Computed values

[PBEsol+D3] Ga4As3P (Cm, #8), neutral Ga vacancy (V_Ga) (site 2 of 4), relative to the pure elements, supercell of 32 atoms (remark: doubtful: it includes the strain energy of another functional's geometry): formation enthalpy = 3.22 eV
[DFT-PBEsol] delafossite CuScO2 (R-3m), neutral O vacancy, 28-atom cell, from the pure elements: formation enthalpy = 5.35 eV
[WC] tetragonal lanthanum carbide (I4/mmm, #139), neutral interstitial C (C_i), 24-site supercell, μ_C at the C-rich limit (remark: doubtful: it includes the strain energy of another functional's geometry): formation enthalpy = 1.60 eV
[DFT (LDA)] KBa3Ru2O9 (P63/mmc, #194), neutral Ru vacancy (V_Ru), relative to the pure elements, supercell of 30 atoms (remark: doubtful: it includes the strain energy of another functional's geometry): formation enthalpy = 8.25 eV
[rSCAN] HfTiCO (R3m, #160), neutral Hf vacancy (V_Hf), relative to the pure elements, supercell of 28 atoms (remark: doubtful: it includes the strain energy of another functional's geometry): formation enthalpy = 2.51 eV
[DFT-r2SCAN] Ti2CoNiSi8 (Cmmm, #65), neutral antisite Si on the Ti sublattice (Si_Ti), relative to the pure elements, supercell of 24 atoms: formation enthalpy = 3.94 eV
[SevenNet-0+D3(BJ) (machine-learned potential)] MgAl2SiO6 (P-3m1), neutral Mg-on-Si antisite, 40-atom cell, from the pure elements: formation enthalpy = 2.45 eV
[DFT-PBEsol] InAlP2 (Pmc21, #26), neutral Al vacancy (V_Al), relative to the pure elements, supercell of 32 atoms: formation enthalpy = 4.95 eV